[HSE12] Hf2Fe2IrRhAl2 [#115]: calculated band gap = 1.5 eV
[HSE06 hybrid DFT] LiNbSe3 [#148]: calculated band gap = 1.2 eV
[PET-OMat-S (machine-learned potential)] Fe2PtPdNi4 [#123], neutral iron on the palladium site, 32-site supercell, all Δμ = 0 relative to the elemental phases: formation energy = 0.2 eV
[GAM] RhCu5Al6(0 1 0) surface [#65], d_slab = 6.3 Å (remark: doubtful): density of states N(E) averaged over approximately E_F ± 0.2 eV = 0.291 states/eV per atom
[r2SCAN meta-GGA] Mg3Y3Ir2Al [#157], silver dopant on an iridium site, sublattice concentration 1/6: substitution energy E_sub = 0.9 eV
[r2SCAN meta-GGA] Mg6InAl [P4/mmm], Mn substituting for Mg (next to 4 In and 8 Mg), 1 in 24 (remark: doubtful): M_tot per cell = 3.416 Bohr magnetons
[v2-sregTM] PtNiGe [#129]: density of states N(E) averaged over approximately E_F ± 0.4 eV = 0.223 states/eV per atom
[PBEsol+DMFT] B20 CoSi [P213]: maximum long-time d-shell magnetic moment in the paramagnetic phase = 0.059 Bohr magnetons, maximum instantaneous local moment of a d shell = 1.315 Bohr magnetons
[DFT-LDA] LiPtIn2 [#225], neutral indium monovacancy, 32-site supercell, all Δμ = 0 relative to the elemental phases (remark: doubtful: it includes the strain energy of another functional's geometry): formation energy = 0.6 eV
[PBEsol+DMFT] Sr2CoAuN [P4/mmm]: maximum long-time d-shell magnetic moment in the paramagnetic phase = 0.829 Bohr magnetons, maximum instantaneous local moment of a d shell = 1.672 Bohr magnetons
[GGA-PBEsol] elpasolite K2NaFeF6, neutral sodium monovacancy, 40 atoms per supercell: M_tot per cell = 19 Bohr magnetons, maximum local spin moment = 4.110 Bohr magnetons
[MACE-MPA-0 (machine-learned potential)] In3GaAl2As6 [Cm], neutral Ga-on-Al antisite (site 1 of 2), 36-atom cell, from the pure elements: formation energy = 0.3 eV
[rev-vdW-DF2] ordered BiSbS0.5Te2.5 [#2], hafnium dopant on an antimony site, sublattice concentration 1/6 (remark: doubtful: it includes the strain energy of another functional's geometry): substitution energy E_sub = -2.1 eV
[r2SCAN meta-GGA] D019 Ni3Sn(10-10) surface, d_slab = 4.5 Å: average distance from each atom to its closest neighbor = 2.386 angstrom, z_max − z_min of the slab's atomic positions = 3.090 angstrom, shortest interatomic distance d_min = 2.323 angstrom
[r2SCAN meta-GGA] Ga3SiCP2N [#6]: harmonic average of the effective mass of holes over crystal directions = 0.383 mₑ, polycrystalline shear modulus in the Voigt-Reuss-Hill approximation = 88.36 GPa, modulus of elasticity (Hill average) = 216.9 GPa, alloy formation enthalpy from the Pm parent compounds Ga3SiCN3 and Ga3SiCP3 = 88.32 meV/atom, ν (Hill average) = 0.227, empirical Vickers hardness estimate = 13.34 GPa
[HSE06 hybrid DFT] ordered GeS0.375Se0.625 [#1], neutral sulfur on the selenium site (site 3 of 4), 32-site supercell, all Δμ = 0 relative to the elemental phases (remark: doubtful: it includes the strain energy of another functional's geometry): formation energy = -0.1 eV
[DFT-LDA] LiTaO3 [#63], bromine dopant on an oxygen site (next to 2 Li and 1 Ta), sublattice concentration 1/18: M_tot per cell = 1 Bohr magnetons, maximum local spin moment = 0.419 Bohr magnetons
[HISS] BaPdO3(1 0 0) surface [#12], d_slab = 9.7 Å: calculated E_g^dir = 4.413 eV
[HSE12] NpOS [#129], neutral neptunium monovacancy, 24 atoms per supercell: M_tot per cell = 17 Bohr magnetons, maximum local spin moment = 2.548 Bohr magnetons
[HSE06 hybrid DFT] ordered Ge0.5Si4.5C [#25], neutral silicon monovacancy (site 9 of 9), 48-site supercell, all Δμ = 0 relative to the elemental phases (remark: doubtful: it includes the strain energy of another functional's geometry): formation energy = 1.6 eV
[MS-PBEl] Ca3Al4Sn2 [#157], neutral calcium on the tin site, 54 atoms per supercell: density of states N(E) averaged over approximately E_F ± 0.4 eV = 0.346 states/eV per atom
[GGA-PBEsol] Ta2Ru [#63], neutral tantalum monovacancy (next to 4 Ru and 10 Ta), 36-atom supercell, Ru-rich conditions: formation energy = 2.3 eV
[vdW-DF-C09] Ti2Co7, slab model of the (001) surface, thickness of about 12 Å, with substitution of the outermost Co by Ir: E_vac − E_F = 5.1 eV
[GGA-PBEsol] Zr4IrPtNi2Ge8 [Cm]: mean bond length at the Pt site for 6-fold coordination = 2.526 angstrom, mean bond length at the Ir site for 6-fold coordination = 2.492 angstrom
[r2SCAN meta-GGA] Au4In3Sb [#139], neutral gold monovacancy (next to 5 In and 1 Sb), 32-site supercell, all Δμ = 0 relative to the elemental phases: formation energy = 0.7 eV
[GGA-PBEsol] GaO [#71]: formation energy per atom = -1.6 eV per atom
[MACE-MPA-0+D3(BJ) (machine-learned potential)] roquesite (CuInS2), beryllium dopant on a copper site, sublattice concentration 1/8: substitution energy E_sub = -0.7 eV
[GGA-PBEsol] AgCu2BiF8 [#97]: maximum local spin moment = 0.683 Bohr magnetons
[HSE06 hybrid DFT] In2Au2Sn [#164], lithium dopant on a gold site, sublattice concentration 1/12 (remark: doubtful: it includes the strain energy of another functional's geometry): substitution energy E_sub = -0.3 eV
[GGA-PBEsol] Zr3RuO(1 1 0) surface [#63], d_slab = 9.4 Å: surface energy σ = 2.1 J/m2
[r²SCAN+rVV10] monoclinic 1T'-WTe2, 2D sheet, 4 ML: cleaving energy = 0.4 J/m2
[GGA-PBEsol] NaAlI4(1 0 0) surface [#82], d_slab = 17.8 Å: conduction band minimum below the vacuum level = 2.7 eV